DFT results

| Compound | Symmetry | Case | Method | Remark | Isotropic ⁹¹Zr hyperfine coupling a [MHz] |
|---|---|---|---|---|---|
| monoclinic ZrO2 | P21/c | Mg on Zr's site next to Ti on Zr's site, charge -1, spin 1/2, about C1 symmetry, nucleus: Zr with 7 O at 2.06 to 2.26 Å, 2.26 Å from the atom with the most spin | DD-PBE0 on HSE06 geometries | this charge is never the stable one; the isotropic part is numerically unsure by about 3 MHz; the isotropic part lacks core polarization | 9.63 |